DFT results

Within PBEsol+DMFT, a two-dimensional crystal of Hf2VSnSe8 in P2/m (1 layer) (remark: not the ground state) is found to have a largest lasting moment of a d shell in the paramagnet of 1.224 μB, a largest instantaneous moment of a d shell of 2.003 μB and a mass enhancement of the quasiparticles of 1.976.
Within PBEsol+DMFT, Sr2CuO2ClI in I4mm is found to have a largest lasting moment of a d shell in the paramagnet of 0.820 μB and a largest instantaneous moment of a d shell of 0.925 μB.
Within PBEsol+DMFT, a Tl-on-Al substitution (TlAl) (site 2 of 3) in Y2MnPt3Al4 in C222 (1 in 12) is found to have a largest lasting moment of a d shell in the paramagnet of 3.200 μB and a largest instantaneous moment of a d shell of 3.413 μB.
A neutral missing C atom (VC) in Mn4AuC2As in P-6m2 (32-atom cell) was studied in PBEsol+DMFT, where its largest lasting moment of a d shell in the paramagnet equals 3.218 μB and its largest instantaneous moment of a d shell equals 3.449 μB.
Within PBEsol+DMFT, a P-on-N substitution (PN) in FeCo2InN in P4/mmm (1 in 6) is found to have a largest lasting moment of a d shell in the paramagnet of 1.563 μB and a largest instantaneous moment of a d shell of 2.190 μB.
Within PBEsol+DMFT, Cu substituting for Co in LaCoAs2 in C2/m (1 in 8) is found to have a largest lasting moment of a d shell in the paramagnet of 0.531 μB and a largest instantaneous moment of a d shell of 1.481 μB.
Within PBEsol+DMFT, Co3Ni5 in Pmm2 is found to have a largest lasting moment of a d shell in the paramagnet of 1.000 μB and a largest instantaneous moment of a d shell of 1.665 μB.
MnPdNi in P-6m2 was studied in PBEsol+DMFT, where its largest lasting moment of a d shell in the paramagnet equals 3.761 μB and its largest instantaneous moment of a d shell equals 3.874 μB.
Within PBEsol+DMFT, Ba2MnWO6 in I4/mmm (remark: not the ground state) is found to have a largest lasting moment of a d shell in the paramagnet of 4.770 μB and a largest instantaneous moment of a d shell of 4.793 μB.
Within PBEsol+DMFT, an Al-on-Fe substitution (AlFe) in L12 FePd3 (25% Al) is found to have a largest lasting moment of a d shell in the paramagnet of 2.948 μB and a largest instantaneous moment of a d shell of 3.061 μB.
Within PBEsol+DMFT, an As-on-Co substitution (AsCo) in Co2AlSi2 in P-3m1 (8.33% As) is found to have a largest lasting moment of a d shell in the paramagnet of 0.081 μB and a largest instantaneous moment of a d shell of 1.299 μB.
Within PBEsol+DMFT, La3Ni2IrZn3 in P-6 is found to have a largest lasting moment of a d shell in the paramagnet of 0.048 μB, a largest instantaneous moment of a d shell of 0.984 μB and a mass enhancement of the quasiparticles of 1.075.
Within PBEsol+DMFT, a neutral missing S atom (Va_S) (site 6 of 8) in WMo2VS8 in P3m1 (36-atom cell) is found to have a largest lasting moment of a d shell in the paramagnet of 0.528 μB and a largest instantaneous moment of a d shell of 1.827 μB.
Within PBEsol+DMFT, LiBa2RuO6 in R-3m is found to have a largest lasting moment of a d shell in the paramagnet of 0.633 μB and a largest instantaneous moment of a d shell of 1.776 μB.
Within PBEsol+DMFT, a Fe-on-Ir substitution (FeIr) in TiIrCoAl in F-43m (1 in 8) is found to have a largest lasting moment of a d shell in the paramagnet of 0.640 μB and a largest instantaneous moment of a d shell of 1.705 μB.
Within PBEsol+DMFT, Ca2LaNi in P4mm is found to have a largest lasting moment of a d shell in the paramagnet of 0.064 μB, a largest instantaneous moment of a d shell of 0.978 μB and a mass enhancement of the quasiparticles of 1.081.
AlB2-type MnB2 in P6/mmm was studied in PBEsol+DMFT, where its largest lasting moment of a d shell in the paramagnet equals 1.806 μB and its largest instantaneous moment of a d shell equals 2.500 μB.
The (101) surface of ScZr4Co5 in P4/mmm (9.2 Å film) was studied in PBEsol+DMFT, where its largest lasting moment of a d shell in the paramagnet equals 0.802 μB, its largest instantaneous moment of a d shell equals 1.570 μB and its mass enhancement of the quasiparticles equals 1.942.
Within PBEsol+DMFT, As substituting for O (6-fold site) in T′-La2CuO4 in I4/mmm (1 in 20) is found to have a largest lasting moment of a d shell in the paramagnet of 0.005 μB and a largest instantaneous moment of a d shell of 0.465 μB.
Within PBEsol+DMFT, the Ta2NbW3 (0 1 0) surface in Cmmm (6.8 Å film) is found to have a largest lasting moment of a d shell in the paramagnet of 0.110 μB, a largest instantaneous moment of a d shell of 1.736 μB and a mass enhancement of the quasiparticles of 1.020.
the Ca2Cr3O8 (1 1 0) surface in C2/m (5.1 Å film) was studied in PBEsol+DMFT, where its largest lasting moment of a d shell in the paramagnet equals 2.860 μB and its largest instantaneous moment of a d shell equals 3.023 μB.
Fe3Ge in Fm-3m was studied in PBEsol+DMFT, where its largest lasting moment of a d shell in the paramagnet equals 2.406 μB and its largest instantaneous moment of a d shell equals 2.648 μB.
Within PBEsol+DMFT, IrNi5 in Amm2 is found to have a largest lasting moment of a d shell in the paramagnet of 0.419 μB, a largest instantaneous moment of a d shell of 1.060 μB and a mass enhancement of the quasiparticles of 1.991.
Within PBEsol+DMFT, an Ag-on-Rh substitution (AgRh) (site 1 of 2) in Rh2CoAl4 in P4/mmm (1 in 8) is found to have a largest lasting moment of a d shell in the paramagnet of 0.375 μB and a largest instantaneous moment of a d shell of 1.391 μB.
Within PBEsol+DMFT, the (100) surface of Fe2NiP in I-4 (8.9 Å film) is found to have a largest lasting moment of a d shell in the paramagnet of 2.657 μB and a largest instantaneous moment of a d shell of 2.815 μB.
Within PBEsol+DMFT, a neutral missing vanadium atom (Va_V) in VNi6Si in P4/mmm (32-atom cell) is found to have a largest lasting moment of a d shell in the paramagnet of 0.095 μB and a largest instantaneous moment of a d shell of 1.882 μB.
CsCl-type CoSi in Pm-3m was studied in PBEsol+DMFT, where its largest lasting moment of a d shell in the paramagnet equals 0.265 μB and its largest instantaneous moment of a d shell equals 1.314 μB.
A Sn-on-vanadium substitution (Sn_V) in TaVGe in P-62m (1 in 9) was studied in PBEsol+DMFT, where its largest lasting moment of a d shell in the paramagnet equals 0.628 μB and its largest instantaneous moment of a d shell equals 1.963 μB.
Within PBEsol+DMFT, the TiMnSb (0 1 0) surface in Pnma (5.7 Å film) is found to have a largest lasting moment of a d shell in the paramagnet of 3.622 μB and a largest instantaneous moment of a d shell of 3.740 μB.
Fe3Ir in Fm-3m was studied in PBEsol+DMFT, where its largest lasting moment of a d shell in the paramagnet equals 2.431 μB and its largest instantaneous moment of a d shell equals 2.704 μB.
Within PBEsol+DMFT, MgFe4Rh5 in P4/mmm is found to have a largest lasting moment of a d shell in the paramagnet of 2.837 μB and a largest instantaneous moment of a d shell of 2.999 μB.
Within PBEsol+DMFT, Hf2VTe6 in P-1 is found to have a largest lasting moment of a d shell in the paramagnet of 1.908 μB and a largest instantaneous moment of a d shell of 2.456 μB.